Computed values

[GGA-PBEsol] MnFeNi2 [No. 47], +0.75% biaxial strain in the (010) plane: longest Fe bond length in the first coordination shell = 2.495 angstrom, out-of-plane strain ε⊥ for the (010) orientation = -0.735 %
[rev-vdW-DF2] FeSe [No. 67], -1.5% uniaxial strain along [010]: longest Fe bond length in the first coordination shell = 2.551 angstrom, average transverse strain = 0.341 %
[GGA-PBE] NiFe [No. 12], -1.5% uniaxial strain along [010]: longest Fe bond length in the first coordination shell = 2.558 angstrom, average transverse strain = 0.409 %
[GGA-PBE] FeCoNi [No. 10], +0.8% uniaxial strain along [001]: longest Fe bond length in the first coordination shell = 2.589 angstrom, average transverse strain = -0.181 %
[GGA-PBE] β-FeB [No. 62], -2.25% biaxial strain in the (001) plane: longest Fe bond length in the first coordination shell = 2.193 angstrom, out-of-plane strain ε⊥ for the (001) orientation = 1.950 %
[GGA-PBEsol] Fe3Co7 [No. 38], +2% biaxial strain in the (001) plane: longest Fe bond length in the first coordination shell = 2.533 angstrom, out-of-plane strain ε⊥ for the (001) orientation = -1.841 %
[GGA-PBEsol] FeCo3 [Pmmm], +1% uniaxial strain along [010]: longest Fe bond length in the first coordination shell = 2.481 angstrom, average transverse strain = -0.378 %
[GGA-PBEsol] Fe3Co [No. 65]: longest Fe bond length in the first coordination shell = 2.433 angstrom
[GGA-PBEsol] MnFe2Co2 [No. 69], +1.5% biaxial strain in the (001) plane: longest Fe bond length in the first coordination shell = 2.456 angstrom, out-of-plane strain ε⊥ for the (001) orientation = -1.079 %
[GGA-PBEsol] Fe4Ni [No. 69], +2% biaxial strain in the (001) plane: longest Fe bond length in the first coordination shell = 2.461 angstrom, out-of-plane strain ε⊥ for the (001) orientation = -1.560 %
[GGA-PBEsol] MnFe2 [No. 67], +2.4% biaxial strain in the (100) plane: longest Fe bond length in the first coordination shell = 2.449 angstrom, out-of-plane strain ε⊥ for the (100) orientation = -2.505 %
[GGA-PBEsol] FeTaO4 [No. 22], +0.8% uniaxial strain along [100]: longest Fe bond length in the first coordination shell = 2.109 angstrom, average transverse strain = -0.294 %
[GGA-PBEsol] Mn2FePtNi4 [No. 25]: longest Fe bond length in the first coordination shell = 2.583 angstrom
[GGA-PBE] Mo2Fe [Fmmm], +2% uniaxial strain along [001]: longest Fe bond length in the first coordination shell = 3.127 angstrom, average transverse strain = -0.536 %
[r2SCAN meta-GGA] berthierite (FeSb2S4), +1.2% biaxial strain in the (001) plane: longest Fe bond length in the first coordination shell = 2.403 angstrom, out-of-plane strain ε⊥ for the (001) orientation = -1.154 %
[GGA-PBE] Fe2CoNiB4 [No. 6], -1% biaxial strain in the (001) plane: longest Fe bond length in the first coordination shell = 2.138 angstrom, out-of-plane strain ε⊥ for the (001) orientation = 1.274 %